DFT results

Within HSE, migration of the Cu interstitial in rutile germania (path: the lowest for long-range travel along one line, charge +1) (remark: a rival form or path lies close; not checked against measurements) is found to have a migration volume (positive if pressure raises the barrier) of 1.2 Å³, a slope of the migration barrier with tensile biaxial strain in the (001) plane of -40 meV/%, a slope of the migration barrier with tensile strain under uniaxial stress along [100] (minimum over orientations) of -47 meV/% and a slope of the migration barrier with tensile strain under uniaxial stress along [100] (maximum over orientations) of 25 meV/%.

Within HSE, interstitial O close to the interfaces between SiO2 and both polar basal faces of 4H-SiC (model 3) (2.8 Å into the amorphous SiO2 from interface 1, the Si face, (0001), of 4H-SiC against SiO2, bonded to 2 Si at charge 0, bonded to 2 Si at charge -2, Fermi level at the VBM of 4H-SiC, against O2 molecules) (remark: one site in one model; the defect moves or rebonds away from this site; not checked against measurements) is found to have a formation energy (charge 0) of 1.66 eV.

Within PBE0-D3(BJ) on r2SCAN+rVV10 geometries, one Kr atom in Nb2O5 glass (at one cell's lowest site, centred 2.6 Å from the nearest atom of the undisturbed glass, closest contact Kr to O 2.81 Å) (remark: not checked against measurements; a learned potential made the glass) is found to have a solution energy (from the free gas, negative if bound) of 0.59 eV.

Within r²SCAN, an O atom (bonded to 1 Ga and 3 Zn; 3.88 Å from the defect) at interstitial H (charge -1; as H on metal; nearest metals Zn at 1.7 Å, Zn at 1.8 Å, Zn at 1.9 Å, Zn at 2.6 Å and Zn at 3.3 Å) in a-GaZnO (Ga:Zn = 1:2) (remark: such values missed their lab check; a learned potential made the glass; usually not the lowest form at this charge) is found to have a quadrupole coupling C_Q of ¹⁷O of -2.63 MHz and a field-gradient asymmetry η of 0.48.